DFT results

## adsorbed SiClF₃ on the Si termination of C49-TiSi₂(021) (indexed with a < c < b)
detailed balance with unit sticking on r2SCAN+rVV10//rev-vdW-DF2 results
remark: the same calculation in rev-vdW-DF2 missed its lab check on binding energies
log₁₀ of the desorption rate coefficient in s⁻¹ at 200 °C: 13.4
log₁₀ of the desorption rate coefficient in s⁻¹ at 300 °C: 13.7
log₁₀ of the desorption rate coefficient in s⁻¹ at 400 °C: 13.9

## adsorbed SiH₂Cl₂ on Rh(211)
detailed balance with unit sticking on r2SCAN+rVV10//rev-vdW-DF2 results
remark: the same calculation in rev-vdW-DF2 missed its lab check on binding energies; the slab's lower magnetic state isn't used
log₁₀ of the desorption rate coefficient in s⁻¹ at 200 °C: 5.0
log₁₀ of the desorption rate coefficient in s⁻¹ at 300 °C: 6.9
log₁₀ of the desorption rate coefficient in s⁻¹ at 400 °C: 8.2

## adsorbed SiH(CH₃)₃ on Co(0001)
detailed balance with unit sticking on r2SCAN+rVV10//rev-vdW-DF2 results
remark: the same calculation in rev-vdW-DF2 missed its lab check on binding energies; some starts fell apart, so it may be short-lived
log₁₀ of the desorption rate coefficient in s⁻¹ at 200 °C: 10.5
log₁₀ of the desorption rate coefficient in s⁻¹ at 300 °C: 11.2
log₁₀ of the desorption rate coefficient in s⁻¹ at 400 °C: 11.7

## Al(CH3)2Cp adsorbed on Al/Ir-terminated IrAl(110)
detailed balance with unit sticking on RPBE//rev-vdW-DF2 results
remark: the same calculation in rev-vdW-DF2 missed its lab check on binding energies
log₁₀ of the desorption rate coefficient in s⁻¹ at 200 °C: 8.8
log₁₀ of the desorption rate coefficient in s⁻¹ at 300 °C: 11.0
log₁₀ of the desorption rate coefficient in s⁻¹ at 400 °C: 12.4